With PBEsol+SOC, we obtain for Ir4Mn (C2/m, No. 12) (at 8 GPa) a net magnetic moment μ of 0.00 Bohr magnetons per atom.